Computed values

Within DFT-r2SCAN, a bromine interstitial defect in monoclinic O<sub>11</sub>Sr<sub>4</sub>Zr<sub>4</sub> (Pm) is found to have an effective volume of one added bromine atom of 19.1 Å3 and a M<sub>tot</sub>(host cell + one Br atom) − M<sub>tot</sub>(host cell) of 0.00 μ_B.